Within DFT-r2SCAN, CoO2 (I-42d) is found to have a largest atomic moment of 2.60 μB, a magnetisation of 0.00 T and a lead of parallel spins over the best other order of -549 meV per magnetic atom. Within r²SCAN+rVV10, Cs3ZnICl4 (No. 140) is found to have an energy of formation of -1.96 eV per atom. Zn3Sn3As2P4 (No. 8) was studied in DFT-r2SCAN, where its density equals 4.87 g/cm³, its energy above competing phases equals 54 meV/atom and its cohesive energy equals 3.01 eV/atom. Within DFT-r2SCAN, Mn4FeSb5 (No. 194) is found to have a density of 6.93 g/cm³, an energy above competing phases of 33 meV/atom, a cohesive energy of 3.19 eV/atom and a states at Fermi level of 0.63 per eV per atom. EuLuSb (I4/mmm) was studied in DFT-r2SCAN, where its largest atomic moment equals 7.00 μB, its magnetisation equals 1.03 T, its size of the spin polarisation at Fermi level equals 68 % and its lead of parallel spins over the best other order equals 28 meV per magnetic atom. Within DFT-r2SCAN, Zr3Pd3Ga2Sb (P3m1) is found to have an energy of formation of -0.77 eV per atom. Sb(NH3)Cl5 (No. 8) was studied in r²SCAN+D4, where its energy of formation equals -0.68 eV per atom. Within PBEsol+DMFT at 600 K, paramagnetic, MnHfO3 (No. 161) (double counting: following, kelvin: 600) is found to have a gap of the paramagnet by DMFT of 4.7 eV, a paramagnet's largest lasting local moment along one axis by DMFT of 4.8 μB and a largest instantaneous local moment along one axis by DMFT of 4.85 μB. Ra2MgMoO6 (No. 186) was studied in r²SCAN+rVV10, where its energy of formation equals -2.84 eV per atom. Within DFT-r2SCAN, CaFe2S4 (No. 15) is found to have a volume of 23.5 Å³ per atom. Within DFT-HSE06, NbVNi2B2 (No. 11) is found to have a theoretical band gap of 0.00 eV. Within DFT-PBE, Mg2Ta2Ru3Pt (No. 132) is found to have a density of 12.12 g/cm³, a cohesive energy of 6.12 eV/atom and a states at Fermi level of 0.19 per eV per atom. Li2CdAs2 (No. 186) was studied in DFT-HSE06, where its theoretical band gap equals 0.00 eV. GdLuO3 (Pnma) was studied in DFT-r2SCAN, where its density equals 9.19 g/cm³, its energy above competing phases equals 46 meV/atom and its cohesive energy equals 7.12 eV/atom. Cr6Ni16Si7 (No. 225) (double counting: fixed, kelvin: 600) was studied in PBEsol+DMFT at 600 K with a fixed double counting, where its magnetic ions' share of the states at the poorer edge of the gap by DMFT, taken as 0 if there is no gap or a wide band sets it equals 0.0 %. Within DD-r²SCANH with spin-orbit coupling, LuMgScSe4 (No. 74) is found to have an excess of the least direct gap over the band gap by DD-r2SCANH of 0.00 eV.